Computed values

At the PBEsol ΔSCF on r2SCAN+rVV10 geometries level, a surface W atom (bonded to 10 W, and to 2 C of the adsorbate; 0.1 Å above the adsorbate-free surface's top heavy atom) beside intact adsorbed ZrCp(NMe2)3 on bare W(110) slab (θ = 0.88 nm⁻²) (remark: its lab check passed, but had no case like this; partly dissociated, with a bond stretched by over 18%) shows a core-level W 4f7/2 binding energy (from the Fermi level, calibrated to one measured line) of 31.33 eV and a core-level W 4f7/2 binding-energy shift (relative to the substrate's own line) of -0.06 eV.